Computed values

F₃KZn fluoroperovskite by PBE → net magnetization 0.00 μ_B/atom
Ce3Sc4O12 (R3) by r2SCAN → net magnetization 0.00 μ_B/atom